{"compound": "Co4NiSi10", "space_group": "Immm", "system": "ε_biax = +0.8% in the (001) plane", "method": "r²SCAN", "density of states within about 0.4 eV of the Fermi level [states/eV per atom]": 0.275, "energy relative to the unstrained cell [meV/atom]": 1.567, "mean in-plane stress, positive in tension [GPa]": 2.497}
{"compound": "Cu3In5Sn3Sb", "space_group": "Amm2", "system": "+1.6% strain applied along the [010] axis", "method": "WC", "density of states within about 0.4 eV of the Fermi level [states/eV per atom]": 0.415}
{"compound": "PtCoNi2Si8", "space_group": "R3m", "system": "under 6 GPa pressure", "method": "GGA-PBEsol", "density of states within about 0.4 eV of the Fermi level [states/eV per atom]": 0.210}
{"compound": "Cr2MoO9", "space_group": "Cmmm", "method": "GGA-PBEsol", "remark": "doubtful", "density of states within about 0.4 eV of the Fermi level [states/eV per atom]": 0.339}
{"compound": "NbWO4", "space_group": "Pmn2_1", "system": "+3.6% biaxial strain in (001), no Poisson relaxation", "method": "GGA-PBEsol", "density of states within about 0.4 eV of the Fermi level [states/eV per atom]": 0.480}
{"compound": "W2MoN3", "space_group": "P3m1", "system": "ε_biax = +2% in the (0001) plane", "method": "GGA-PBE", "density of states within about 0.4 eV of the Fermi level [states/eV per atom]": 0.729, "mean in-plane stress, positive in tension [GPa]": 6.965}
{"compound": "MoW3Te8", "space_group": "Pm", "system": "-3.6% strain applied along the [100] axis", "method": "PBE+D3(BJ)", "remark": "doubtful: the cells may differ in a second way, such as a distortion that only some of them made, so their differences needn't come from the stated change", "density of states within about 0.4 eV of the Fermi level [states/eV per atom]": 0.271, "energy relative to the unstrained cell [meV/atom]": 12.94, "uniaxial stress, positive in tension [GPa]": -5.047}
{"compound": "ZrMoSi4", "space_group": "P2", "system": "ε_biax = +1.6% in the (010) plane", "method": "GGA-PBEsol", "density of states within about 0.4 eV of the Fermi level [states/eV per atom]": 0.289, "energy relative to the unstrained cell [meV/atom]": 8.413, "mean in-plane stress, positive in tension [GPa]": 5.670}
{"compound": "W2Mo2GeSi7", "space_group": "P4mm", "system": "ε_biax = -1.2% in the (001) plane", "method": "GGA-PBEsol", "density of states within about 0.4 eV of the Fermi level [states/eV per atom]": 0.133}
{"compound": "Nb2TiMoS8", "space_group": "Cm", "method": "DFT-LDA", "density of states within about 0.4 eV of the Fermi level [states/eV per atom]": 0.369}
{"compound": "Pb2CGe", "space_group": "Cm", "method": "r²SCAN", "density of states within about 0.4 eV of the Fermi level [states/eV per atom]": 0.309}
{"compound": "Ti3Mo3C2N4", "space_group": "P-3m1", "method": "GGA-PBE", "density of states within about 0.4 eV of the Fermi level [states/eV per atom]": 0.458}
{"compound": "Co3N4", "space_group": "Fd-3m", "method": "GGA-PBEsol", "density of states within about 0.4 eV of the Fermi level [states/eV per atom]": 0.767}
{"compound": "Ca2OsO4", "space_group": "Cmce", "method": "DFT-LDA", "density of states within about 0.4 eV of the Fermi level [states/eV per atom]": 0.478, "largest spin moment on one atom [μB]": 0.000}
{"compound": "Zr6AlSiC4", "space_group": "P-6m2", "method": "TPSS", "density of states within about 0.4 eV of the Fermi level [states/eV per atom]": 0.291}
{"compound": "NbW3S8", "space_group": "Cmcm", "method": "DFT-LDA", "remark": "doubtful", "density of states within about 0.4 eV of the Fermi level [states/eV per atom]": 0.253}